Compound; Symmetry; System; Theory; Remark; Result
pristine GaAs (110) facet; -; "F atom (in FN; bonded to N) of reacted NF3 (split into FN (on As and Ga) and 2 × F (on Ga)), coverage 0.74 per nm²"; r2SCAN ΔSCF on r2SCAN+rVV10 geometries; "its lab check passed, but had no case like this; other products may be lower; less sure, as electrons probably drifted into a level that the hole pulls down"; F 1s core ionization energy (relative to the vacuum level of the surface with no adsorbate, calibrated using one experimental peak) 690.01 eV
AlH(CH3)2 adsorbed on Al-terminated RuAl(100) precovered with 3.1 cyclopentadienyl (Cp) per nm²; -; 1.61 nm² cell; rev-vdW-DF2; "this method missed its lab check on clean surfaces; an adsorbed state may be short-lived"; E_ads (negative if bound) -1.00 eV
HfZrO4 (HZO); Pc; Ti-Mg pair (Ti_Hf–Mg_Hf), an ordered alloy, in its lowest form at each charge; HSE06 hybrid DFT; "the pair may not be bound; the supercell may bias an open shell's anisotropy; not checked against measurements"; "change in formation energy per unit tensile biaxial strain in the (001) plane for charge state -3 with the Fermi level at the valence band maximum -16 meV/%; ∂E_form/∂ε for [100] uniaxial loading with free lateral relaxation, tensile strain positive, charge -3, Fermi energy at the VBM 52 meV/%"
amorphous hydrogenated silicon carbide (a-SiC:H) containing 42 at.% hydrogen (Si40C44H60 model); -; reaction Si-C + HBr → Si-Br + H-C of one molecule with one Si-C bond, at one 1.88 Å bond picked as typical, with the attacked Si bonded to 3 C and 1 Si, and the leaving C to 2 H and 2 Si at angles of 101°, 113° and 116° to the bond; PBE0-D3(BJ) on r2SCAN+rVV10 geometries; "the glass is a bond-switching model; a higher saddle may lie on the way"; computed electronic gap of the cell at k = 0 in the transition state (TS) 4.43 eV
the reaction Si3H8* → SiH3SiH2SiH2* + H* on Si-terminated C54-TiSi2(111) precovered with 1.7 C6H6 per nm²; -; 1.82 nm² cell; rev-vdW-DF2; "this method missed its lab check on clean surfaces' barriers; an adsorbed state may be short-lived; the saddle is mainly another motion than the bond's breaking"; reverse barrier referenced to the products adsorbed separately 0.43 eV
cleavage of Ge-O in Ge(OH)F2-OSiH3 by aqueous H2O2, keeping the H2O2 O-O bond, cluster model of the SiGe oxide; -; 3 further explicit waters, etchant at 1 mol/L, associative path; ωB97M-V/SMD//B3LYP-D4; "this method missed its lab check; no saddle was found, so a constrained structure stands in for it"; electronic energy of the first transition state (Ge-O bond formation) relative to the separated reactants -34.2 kJ/mol
H2O2/F⁻ oxidation of the Si-Si bond in the silicon cluster model SiH2F-SiH3, in water; -; 3 further explicit waters, etchant at 1 mol/L, its parts already together, multistep oxidation; r2SCAN-D4/SMD//B3LYP-D4; this method missed its lab check; "Gibbs free energy of association of the separated reactants into the reactant complex at 25 °C 14.1 kJ/mol; free energy ΔG of the reaction intermediate referenced to infinitely separated reactants (adduct, 25 °C) 9.5 kJ/mol; ΔG(TS2) vs. separated reactants (Si–O forming, Si–Si and O–O breaking, 2 H transfers, 25 °C) 13.1 kJ/mol; ΔG_PC relative to isolated reactants (T = 25 °C) -533.1 kJ/mol"
amorphous In-Ga-Zn-O (In:Ga:Zn = 2:1:1); -; "O atom (bonded to 1 Ga and 2 Zn; 3.40 Å from the defect) at interstitial H (charge -1; as a hydroxyl; nearest metals Zn at 2.6 Å, In at 2.7 Å, In at 3.0 Å, In at 3.1 Å and In at 3.1 Å)"; HSE06 on r2SCAN geometries; "such values missed their lab check; a learned potential made the glass; metals trap two of the electrons, and in HSE06 such forms are almost never as stable as charge +1; includes a lasting rearrangement of the glass"; ¹⁷O quadrupole coupling constant (C_Q) 5.49 MHz
GeH2(SiH3)-SiH3 + H2O2 reaction in water (Ge–Si bond oxidation, cluster model of SiGe); -; 4 further explicit waters, etchant at 1 mol/L, multistep oxidation; ωB97M-V/SMD//B3LYP-D4; "this method missed its lab check; ωB97M-V's barriers for Ge and SiGe are far above those from measured etch rates"; "gas-phase electronic term ΔE‡_gas of the Gibbs energy of activation at 25 °C 82.8 kJ/mol; continuum solvation contribution to the Gibbs energy of activation at 25 °C -14.3 kJ/mol; contribution of the zero-point energy change to the free energy of activation at 25 °C -0.7 kJ/mol; thermal enthalpy part of the Gibbs energy barrier at 25 °C -1.0 kJ/mol; entropy term (-TΔS) of the free energy barrier at 25 °C 53.2 kJ/mol"
step Si2H6* + F* → SiH3SiH2* + HF* on Ir(211) with a preadsorbed F coverage of 12.8 nm⁻²; -; 1.09 nm² cell; r2SCAN+rVV10//rev-vdW-DF2; "not checked against measurements; the layer rearranges into a higher form than its reference, and a lower one may exist; a pose with a barely broken bond is lower; an adsorbed state may be short-lived; it may split as it lands; an adsorbate has partly split"; Δ_rE for separately adsorbed species -2.81 eV
reaction SiN(CH3)2* → N(CH3)2* + Si* on Ni/Si-terminated NiSi(010) (axes b < a < c); -; -; rev-vdW-DF2; not checked against measurements; Δ_rE for separately adsorbed species 0.08 eV
β-silicon nitride; P63/m; Si-Si pair (Si_N–Si_N), in its lowest form at each charge; HSE06 hybrid DFT; not checked against measurements; "P_min (q = -2, E_F at VBM), lowest principal value of the elastic dipole tensor P_ij (P > 0 for expansion) 9.3 eV; elastic dipole P_mid (intermediate eigenvalue, positive for outward expansion of the crystal), charge -2, E_F = VBM 41.9 eV; maximum principal elastic dipole, charge -2, E_F − E_VBM = 0 (positive for expansion) 55.4 eV"
cleavage reaction Si2H6(a) → 2 SiH3(a) on the (CH3)3CN-covered Mo(110) facet (1.7 (CH3)3CN per square nanometre); -; 1.75 nm² cell; harmonic transition-state theory on optB88-vdW//rev-vdW-DF2; "the same calculation in rev-vdW-DF2 missed its lab check on clean surfaces' barriers; an adsorbed state may be short-lived; the path may rise further; only an estimate, as no saddle converged; further bonds break past the saddle"; base-10 logarithm of the per-site reverse rate constant in s⁻¹ at 300 °C and unit coverages -24.9
Ge(111), with one F on each top Ge atom; -; "etch step Br2(g) → Br (on a further Ge) + Br (on the site's own Ge), with the surface's Ge-Ge and Ge-Ge (the named bond) parted (the first reaction of Br2 near the Ge-Ge back bond of (*Ge)2GeF2; once the site has reacted with 1 F2), 1.25 nm² cell"; HSE06-D3(BJ)//r2SCAN+rVV10; "not checked against measurements; an adsorbed atom starts beneath the surface"; "adsorption energy before reaction (negative if bound) -0.29 eV; reaction energy relative to the separated reactants -0.61 eV"
hydroxylated m-HfO2(-111) surface (OH coverage: 2.3 nm⁻² terminal, 2.3 nm⁻² bridging); -; "band of the C-C stretch of CH bonded to two C and Ru (mixed with the bend of CH bonded to two C and Ru; the higher in wavenumber of 2 such; 2 modes per cell) at the reacting site after the step O-H* + RuCp2 → O-Ru(C5H5)* + CpH, 1.3 nm² cell"; r2SCAN+rVV10; "such values missed their lab check in r2SCAN+rVV10; the product may have lower forms"; intensity-weighted band center in the harmonic approximation 1373 cm⁻¹
reaction of H3PO4 with InCl2(H2O)–NHIn(OH)2(H2O) (model compound for InN) that cleaves the In–N linkage in aqueous solution; -; 3 further explicit waters, etchant at 1 mol/L, a path on which the metal first binds the new group; ωB97M-V/SMD//B3LYP-D4; "this method missed its lab check; the metal has fewer neighbors than in many solids, so may react far more easily than its film; the metal may hold too few waters; ωB97M-V's barriers on metals are below measured ones; forms with a further bridge, which can be much lower, were left out"; "gas-phase electronic term ΔE‡_gas of the Gibbs energy of activation at 25 °C -14.2 kJ/mol; continuum solvation contribution to the Gibbs energy of activation at 25 °C 91.7 kJ/mol; contribution of the zero-point energy change to the free energy of activation at 25 °C -4.5 kJ/mol; thermal enthalpy part of the Gibbs energy barrier at 25 °C 0.4 kJ/mol; entropy term (-TΔS) of the free energy barrier at 25 °C -1.6 kJ/mol"
Mn substituting for Ni at the coincidence interface of NiAl(110) with N-terminated wurtzite AlN(000-1); -; one solute atom per 0.93 nm², matched at 8:11 surface cells, rotated by 12.4°, AlN strained by 3.7% and -2.7%; DFT (PBEsol); "the same calculation in r2SCAN missed its lab check; an idealized interface, with no sites tried inside the AlN; the conductor would break within itself first"; effect of solute on work of separation, per solute atom, Rice-Wang (positive = cohesion-enhancing, negative = embrittling), NiAl-side fracture surface carrying the solute -0.24 eV
parallel-stacked MoSi2N4 bilayer on the sliding path from AbBcBbA BcCaCcB to AbBcBbA CaAbAaC stacking; -; under a vertical pressure of 1 GPa, sites lettered from the bottom, anions in capitals; r2SCAN+rVV10; this method missed its lab check; shear domain-wall width w from the Frenkel-Kontorova (FK) model 6.36 nm
clean (10-10) facet of AlN; -; etch step COF2(g) → COF (on 1 Al and 1 N) + F (on 1 Al), with the surface's Al-N formed, and Al-N parted (COF2 breaking its C-F bond), 0.93 nm² cell; HSE06-D3(BJ)//r2SCAN+rVV10; "not checked against measurements; crowded by its periodic images"; product energy relative to the separated reactants -5.04 eV
hydroxylated α-cristobalite SiO2(101) with 4.9 single silanols per nm²; -; "reaction O-Ti(C5H5)(NMe2)2* + O3 → O-Ti(NMe2)2(C5H5O3)* (oxidant's insertion; following O-H* + TiCp(NMe2)3 → O-Ti(C5H5)(NMe2)2* + HNMe2; the grafted Ti is bonded to one O of the surface), 1.63 nm² cell"; HSE06-D3(BJ)//r2SCAN+rVV10; "not checked against measurements; a higher saddle may lie on the way; one determinant describes ozone poorly"; "E_TS relative to separated reactants 0.10 eV; reverse barrier 1.09 eV"
surface reaction SiHCl3_ad → SiCl3_ad + H_ad on Si-terminated MoSi2(112) (tetragonal phase) in the presence of 16.9 coadsorbed F per nm²; -; 1.24 nm² cell; rev-vdW-DF2; "this method missed its lab check on clean surfaces' barriers; the surface itself rearranges; the layer has a lower arrangement that the search missed; the layer rearranges into a higher form than its reference, and a lower one may exist; may include a further rebuilding of the surface; further bonds break past the saddle"; energy barrier for the surface reaction from the adsorbed initial state 3.42 eV
amorphous In-Ga-Zn oxide (In:Ga:Zn = 1:2:1); -; O atom (bonded to 3 Ga at 1.86 to 1.89 Å), defect-free, quenched sample 5; r2SCAN meta-GGA; "such values missed their lab check; a learned potential made the glass"; "¹⁷O quadrupole coupling constant (C_Q) 5.67 MHz; EFG asymmetry parameter η 0.38"
3C-SiC; F-43m; Pt on Si's site, 3C polytype, charge -1, spin 3/2, about Td symmetry; PBEsol on HSE06 geometries; -; "N↑ − N↓ summed over all C atoms 1.50 electrons; N↑ − N↓ summed over all Pt atoms 0.58 electrons; N↑ − N↓ summed over all Si atoms 0.91 electrons"
(10-10) face of GaN, capped with one F per top-layer Ga and one H per top-layer N, after adsorbing 4.1 HF per nm²; -; removal of one surface atom as NH3(g), 0.99 nm² cell; rev-vdW-DF2//r2SCAN+rVV10; "not checked against measurements; a rebuilt layer, which a real surface needn't reach; an upper bound"; ΔE_removal at the most favorable site found, with any ligands drawn from the surface 3.45 eV